DFT results

Within DFT (r2SCAN), the (100) surface of Ti-Co-Al compound TiCoAl [I4mm] (4.2 Å film) is found to have an average nearest-neighbor distance of 2.440 Å, a geometric slab thickness excluding atomic radii of 2.862 Å and a min. internuclear distance of 2.384 Å.

Within HISS, the (001) surface of Ba2SnTe3 [C2/c] (4.5 Å film) is found to have a computed direct gap E_g,dir of 1.492 eV.

Within AM05, Cs3Au2I [P4/mmm] (remark: doubtful: it includes the strain energy of another functional's geometry) is found to have a formation energy from the elements of -0.61 eV per atom.

the Zr-Ta-Mo compound ZrTaMo₁₄ [Cmmm] was studied in DFT (r2SCAN), where its density of electronic states g(E) within roughly 0.4 eV on either side of the Fermi level equals 0.525 states/eV per atom.

the iron rhodium selenide FeRh₂Se₄ [P-1] was studied in PBEsol+DMFT, where its largest screened d-shell local moment in the paramagnetic phase equals 1.324 μ_B and its largest instantaneous d-shell moment m_inst equals 2.019 μ_B.

The (001) surface of HfPd4Au4 [I4/mmm] (5.8 Å film) was studied in BEEF-vdW, where its E_vac − E_F equals 4.98 eV.

Within hybrid DFT (HSE06), the (101) surface of Rb₂PdBr₄Cl₂ [I4/mmm] (11.8 Å film) is found to have an average nearest-neighbor distance of 2.642 Å, a geometric slab thickness excluding atomic radii of 9.008 Å and a min. internuclear distance of 2.316 Å.

The (001) surface of Na3NbSe4 [I-43m] (18.4 Å film) was studied in DFT-PBEsol, where its ionization potential equals 5.67 eV.

The (010) surface of Sc-Ni-Zn compound Sc₂Ni₂Zn [Immm] (7.7 Å film) was studied in hybrid DFT (HSE06), where its density of electronic states g(E) within roughly 0.2 eV on either side of the Fermi level equals 0.593 states/eV per atom.

Within hybrid DFT (HSE06), the (110) surface of Fe5Pt4Ni [Pmmm] (8.6 Å film) is found to have a computed bandgap energy of 0.00 eV.

Within DFT (r2SCAN), the (101) surface of Nb-V-W compound Nb₅VW₄ [P4/mmm] (9.4 Å film) is found to have an average nearest-neighbor distance of 2.677 Å, a geometric slab thickness excluding atomic radii of 8.493 Å and a min. internuclear distance of 2.572 Å.

Within hybrid DFT (HSE06), Ba₂SiS₄ (barium thiosilicate) [P2₁/m] is found to have a computed widest gap in the density of states around E_F of 4.169 eV and a computed energy gap between occupied and unoccupied states of 4.169 eV.

Within DFT-PBEsol, MoMn2Al [P4/mmm] is found to have an isotropic aggregate V_P of 6.907 km s⁻¹, a v_t (polycrystal) of 3.750 km s⁻¹ and a Θ_D (elastic) of 537.1 K.

The F_O defect in lithium lanthanum iron oxide LiLa₂FeO₆ [R-3] (1 in 24) was studied in r²SCAN+rVV10 (remark: not the ground state), where its total spin moment per cell equals 11 μ_B and its highest spin magnetic moment among all atomic sites equals 2.400 μ_B.

Within hybrid DFT (HSE06), K2NaGaI4 [P2/m] is found to have a formation energy from the elements of -1.31 eV per atom.

Within EV93, Fe5Pt2PdNi2 [P4/mmm] is found to have a density of electronic states g(E) within roughly 0.2 eV on either side of the Fermi level of 0.648 states/eV per atom, a spin polarization around the Fermi energy of -53.34 % and a highest spin magnetic moment among all atomic sites of 2.888 μ_B.

Cd₂Hg₄S₅Te [P3] was studied in DFT (LDA) (remark: doubtful: it includes the strain energy of another functional's geometry), where its formation energy from the elements equals -0.35 eV per atom.

Within HISS, the Rb_Ba defect (12-fold site) in barium strontium tantalum oxide Ba₃SrTa₂O₉ [P-3m1] (11.1% Rb) is found to have a computed widest gap in the density of states around E_F of 5.111 eV, a computed energy gap between occupied and unoccupied states of 0.017 eV, a total spin moment per cell of 1 μ_B and a highest spin magnetic moment among all atomic sites of 0.141 μ_B.

Within MACE-MPA-0 (machine-learned potential), the (110) surface of Co-Pt compound CoPt₃ [Pmmm] (6.6 Å film) is found to have an E_surf of 1.70 J/m^2.

Ge substituting for Pd in Pd [Fm-3m] (1 in 27) was studied in DFT (r2SCAN), where its density of electronic states g(E) within roughly 0.4 eV on either side of the Fermi level equals 1.463 states/eV per atom.

Within MS2, Be₄SeO₇ [R3] (remark: doubtful: it includes the strain energy of another functional's geometry) is found to have a formation energy from the elements of -1.24 eV per atom.

the La-Ni-Ir-Zn compound La₃NiIr₂Zn₃ [P-62m] was studied in DFT (r2SCAN), where its density of electronic states g(E) within roughly 0.4 eV on either side of the Fermi level equals 0.550 states/eV per atom and its E_mix (ref. LaIrZn and LaNiZn, both P-62m) equals -16.37 meV per atom.

Within DFT (r2SCAN), the (10-11) surface of vanadium nickel germanide VNi₆Ge₆ [P6/mmm] (7.5 Å film) is found to have an E_surf of 1.33 J/m^2.

Within PET-OMAD-S (machine-learned potential), LuInTeSe [Cm] is found to have an atomic volume of 29.0 Å³ per atom.

The neutral V_Si defect (3-fold site) in yttrium aluminum silicide YAlSi₂ [P-3m1] (32-atom cell, from the pure elements) was studied in DFT (r2SCAN) (remark: doubtful), where its formation enthalpy equals -0.22 eV.

Within hybrid DFT (HSE06), the (001) surface of lanthanum nickel silicide La₂Ni₃Si₂ [C2/m] (17.8 Å film) is found to have an E_vac − E_F of 3.58 eV.

Within hybrid DFT (HSE06), BaEu3Ti4O10 [I4/mmm] is found to have a magnetic moment per atom of 1.18 μB per atom.

The Nb_Te defect in TeO₃ (tellurium trioxide) [P6₃22] (1 in 12) was studied in DFT-PBEsol, where its total spin moment per cell equals 0.997 μ_B and its highest spin magnetic moment among all atomic sites equals 0.075 μ_B.

MoSi2 [Pnma] was studied in PBEsol+DMFT, where its largest screened d-shell local moment in the paramagnetic phase equals 0.000 μ_B and its largest instantaneous d-shell moment m_inst equals 1.684 μ_B.

Within PET-OMat-S (machine-learned potential), Au6In3Sb2 [P21/c] is found to have a formation energy from the elements of -0.10 eV per atom.

The (10-10) surface of magnesium palladium fluoride MgPdF₆ [R-3] (7.2 Å film) was studied in r²SCAN+D3(BJ)-ATM, where its E_vac − E_F equals 8.97 eV.

Within DFT-PBEsol, the nickel gallium phosphide Ni₇GaP₂ [I4/mmm] is found to have a B_0 of 209 GPa.